Computed values

Within PBE0 with 17% exact exchange, InNaS2 in R-3m, no. 166 (share: 17) is found to have an Eg (PBE0, α = 17%) of 2.97 eV. In the lab, InNaS2 (R-3m) shows a band gap of 2.3 eV.